DFT results

| crystal | symmetry | case | theory | remark | result |
|---|---|---|---|---|---|
| ScAl7N8 | Cm, #8 | Zn(i), atomically ordered alloy | DFT-r2SCAN | the spin is unsure; a lower state may be missing | unpaired electron count at charge +2 0.0; unpaired electron count at charge 0 0.0; unpaired electron count at charge -1 1; unpaired electron count at charge -2 0.0; on-site magnetic moment of Zn in the -1 charge state, integrated over the PAW sphere 0.11 μ_B |
| halfway point of 1/6[11-2] slip on the (111) plane in random fcc Cu0.917Zn0.083 | - | no solute redistribution | PBEsol on r2SCAN geometries | not checked against measurements | generalised stacking fault energy 175 mJ/m² |